Within transition-state theory on optB88-vdW//r2SCAN+rVV10 (no better than guessing on published processes), the initial uptake of bis(ethylcyclopentadienyl)ruthenium after the inhibitor aniline (100 Pa; a layer with a one-molecule gap in each cell wherever it stays) on clean Ru(0001) versus NH2/NH3-terminated AlN(0001) (3:1 ratio, all topmost Al atoms capped) (precursor at 10 Pa) (remark: r2SCAN+rVV10 missed its lab check on sticking probabilities; first steps on ideal surfaces, not a film's selectivity; this approach missed its lab check on selectivity; uptake on AlN may be too low; uptake on Ru(0001) may be too high) is found to have a log10 of the uptake rate on Ru(0001) over that on AlN (150 °C) of 32.4, a log10 of the uptake rate on Ru(0001) over that on AlN (250 °C) of 27.1 and a log10 of the uptake rate on Ru(0001) over that on AlN (350 °C) of 23.4.